Task: estimate the r2SCAN meta-GGA result for monoclinic Ni3Pd2Pt3 (C2/m).
Answer: distance between the nearest nickel and platinum atoms 2.65 Å and distance between nearest palladium atoms 2.67 Å

Q: What does r2SCAN+rVV10 give for trigonal cesium hexahydroperoxostannate (P-3)?
A: The distance between the nearest oxygen and hydrogen atoms is 1.00 Å, the distance between nearest oxygen atoms is 1.46 Å, the distance between the nearest tin and oxygen atoms is 2.09 Å and the distance between the nearest cesium and oxygen atoms is 3.05 Å.

Q: What does r2SCAN+rVV10 give for orthorhombic Ba2AlSbS5 (Pnma)?
A: The distance between the nearest aluminum and sulfur atoms is 2.19 Å, the distance between the nearest antimony and sulfur atoms is 2.44 Å and the distance between the nearest barium and sulfur atoms is 3.24 Å.

Task: estimate the r2SCAN meta-GGA result for NbWNi14 (P4/mmm).
Answer: distance between nearest nickel atoms 2.46 Å, distance between the nearest tungsten and nickel atoms 2.52 Å and distance between the nearest niobium and nickel atoms 2.53 Å

Task: estimate the r2SCAN meta-GGA result for tetragonal Hf2Ni2Cu (P4/mbm).
Answer: distance between nearest nickel atoms 2.44 Å, distance between the nearest hafnium and nickel atoms 2.52 Å and distance between the nearest nickel and copper atoms 2.70 Å

Task: estimate the r2SCAN meta-GGA result for orthorhombic RbCuPdF5 (Pnma).
Answer: distance between the nearest copper and fluorine atoms 1.92 Å, distance between the nearest palladium and fluorine atoms 1.96 Å and distance between the nearest rubidium and fluorine atoms 2.83 Å

Task: estimate the r2SCAN+rVV10 result for monoclinic K3NaAg2P2 (Pm).
Answer: distance between the nearest silver and phosphorus atoms 2.44 Å, distance between the nearest sodium and phosphorus atoms 3.04 Å, distance between the nearest potassium and phosphorus atoms 3.21 Å, distance between nearest potassium atoms 3.24 Å and distance between the nearest potassium and sodium atoms 3.28 Å

Q: What does r2SCAN meta-GGA give for orthorhombic Sc2Mg5Zn (Amm2)?
A: The distance between the nearest scandium and zinc atoms is 2.96 Å, the distance between nearest magnesium atoms is 3.04 Å and the distance between the nearest scandium and magnesium atoms is 3.05 Å.

Q: What does r2SCAN meta-GGA give for Sc2Co12As7 (P-6)?
A: The distance between the nearest cobalt and arsenic atoms is 2.23 Å and the distance between the nearest scandium and arsenic atoms is 2.84 Å.

Q: What does r2SCAN meta-GGA give for monoclinic Rb2SnW3O12 (C2)?
A: The distance between the nearest tungsten and oxygen atoms is 1.79 Å, the distance between the nearest tin and oxygen atoms is 2.04 Å and the distance between the nearest rubidium and oxygen atoms is 2.89 Å.

Task: estimate the r2SCAN+rVV10 result for orthorhombic Ag2HgSeCl2 (Cmc21).
Answer: distance between the nearest mercury and selenium atoms 2.49 Å and distance between the nearest silver and chlorine atoms 2.57 Å

Task: estimate the r2SCAN+rVV10 result for monoclinic KBr2Cl6 (C2/c).
Answer: distance between nearest chlorine atoms 2.07 Å, distance between the nearest bromine and chlorine atoms 2.33 Å and distance between the nearest potassium and chlorine atoms 3.09 Å

Q: What does r2SCAN+rVV10 give for La4Te3 (I-43d)?
A: The distance between the nearest lanthanum and tellurium atoms is 3.20 Å.

Q: What does r2SCAN meta-GGA give for cubic TaMn4Ga (F-43m)?
A: The distance between nearest manganese atoms is 2.39 Å, the distance between the nearest manganese and gallium atoms is 2.83 Å and the distance between the nearest tantalum and manganese atoms is 2.84 Å.

Q: What does r2SCAN meta-GGA give for tetragonal NaAmMo2O8 (I-4)?
A: The distance between the nearest molybdenum and oxygen atoms is 1.78 Å, the distance between the nearest americium and oxygen atoms is 2.43 Å and the distance between the nearest sodium and oxygen atoms is 2.48 Å.

Q: What does r2SCAN+rVV10 give for Rb2TlYCl6 (P21/c)?
A: The distance between the nearest yttrium and chlorine atoms is 2.63 Å, the distance between the nearest thallium and chlorine atoms is 3.09 Å and the distance between the nearest rubidium and chlorine atoms is 3.23 Å.